DFT results

According to r²SCAN with semicore states, an O atom (bonded to 1 In and 2 Zn at 1.87 to 2.06 Å) in amorphous InGaZnO4 with a low mass density of 4.75 g cm⁻³ (defect-free, quenched sample 4) (remark: such values missed their lab check; a learned potential made the glass) has a ¹⁷O quadrupolar coupling constant C_Q of 5.26 MHz.